DFT results

r2SCAN run on Ca₃Pd₂Sn₃ (C2/m), (010) slab, 11.5 Å thin film finished: density of states within about 0.2 eV of the Fermi level = 0.550 states/eV per atom
HSE06 run on Sc2Cu2In (P4/mbm), (100) surface, 10.7 Å film finished: density of states within about 0.2 eV of the Fermi level = 0.676 states/eV per atom
PBEsol run on VMo2 (Cmcm), (010) surface, 13.0 Å film finished: density of states within about 0.2 eV of the Fermi level = 0.723 states/eV per atom
r2SCAN+D3(BJ)-ATM+SOC run on Ni3Ti-type TiPt₃, (0001) slab, 4.5 Å thin film finished: density of states within about 0.2 eV of the Fermi level = 1.203 states/eV per atom
EV93 run on BaScZn2 (P4/mmm), (110) surface, 10.0 Å film finished: density of states within about 0.2 eV of the Fermi level = 0.848 states/eV per atom
HSE03 run on Au8Ge (I4/mmm) (remark: doubtful) finished: density of states within about 0.2 eV of the Fermi level = 0.251 states/eV per atom
r2SCAN+SOC run on SrTiSn3 (P63/mmc), (11-20) surface, 6.9 Å film finished: density of states within about 0.2 eV of the Fermi level = 0.833 states/eV per atom
r2SCAN+SOC run on NbRu₅Al₄ (P4/mmm), (110) slab, 8.6 Å thin film finished: density of states within about 0.2 eV of the Fermi level = 0.742 states/eV per atom
r2SCAN+D3(BJ) run on Ba₂IrO₃ (Immm) finished: density of states within about 0.2 eV of the Fermi level = 0.266 states/eV per atom
HSEsol run on MgZrSb, (100)-oriented film, thickness t ≈ 11 Å (ordered-cell indices), Zn substitution at the outermost Mg sites finished: density of states within about 0.2 eV of the Fermi level = 0.274 states/eV per atom
PBEsol run on YNiCuSi₂ (I4̄m2), (100) slab, 11.8 Å thin film finished: density of states within about 0.2 eV of the Fermi level = 0.532 states/eV per atom
HSE06 run on LaYGa2 (P4/mmm), (110) surface, 10.2 Å film finished: density of states within about 0.2 eV of the Fermi level = 0.491 states/eV per atom
PBEsol run on La6In2Al (P-62m), (10-10) surface, 21.9 Å film finished: density of states within about 0.2 eV of the Fermi level = 1.502 states/eV per atom
PBEsol run on ScZrTi₂P₂ (I4mm), (100) slab, 7.3 Å thin film finished: density of states within about 0.2 eV of the Fermi level = 1.038 states/eV per atom
MS-B86bl run on Hf₂CrN₃ (I4/mmm), (001) slab, 6.6 Å thin film finished: density of states within about 0.2 eV of the Fermi level = 0.305 states/eV per atom, spin polarisation near the Fermi level = 20.45 %, largest spin moment on one atom = 2.854 μB
r2SCAN+SOC run on MgPtPdAl (F4̄3m), (110) slab, 17.4 Å thin film finished: density of states within about 0.2 eV of the Fermi level = 0.390 states/eV per atom
PBEsol run on NiAu₂In, (100)-oriented film, ~8 Å slab cut parallel to {110} of the tetragonal parent structure, with Sn occupying the outermost In sites (remark: doubtful) finished: density of states within about 0.2 eV of the Fermi level = 0.488 states/eV per atom
HSE06 run on Mg₃Y₃Cu₂Ga (P6̄2m) (remark: doubtful) finished: density of states within about 0.2 eV of the Fermi level = 0.524 states/eV per atom
HSE06 run on TaNbNi (Fddd), (010) surface, 8.4 Å film finished: density of states within about 0.2 eV of the Fermi level = 0.659 states/eV per atom
PBEsol run on InAu₂SbBi₂ (R3m), (112̄0) slab, 9.4 Å thin film (remark: doubtful) finished: density of states within about 0.2 eV of the Fermi level = 0.496 states/eV per atom
PBEsol run on YMnNiGe₂ (I4̄m2), (100) slab, 4.0 Å thin film finished: density of states within about 0.2 eV of the Fermi level = 0.817 states/eV per atom, spin polarisation near the Fermi level = -20.10 %, largest spin moment on one atom = 3.235 μB
r2SCAN run on Sc₆Rh₅Ge (Immm), (001) slab, 20.5 Å thin film finished: density of states within about 0.2 eV of the Fermi level = 0.546 states/eV per atom
PBEsol run on ScHfRhCo (F4̄3m), (110) slab, 11.2 Å thin film finished: density of states within about 0.2 eV of the Fermi level = 0.587 states/eV per atom, largest spin moment on one atom = 0.000 μB
r2SCAN+D3(BJ) run on CaZr₄Zn₅ (P4/mmm) finished: density of states within about 0.2 eV of the Fermi level = 0.346 states/eV per atom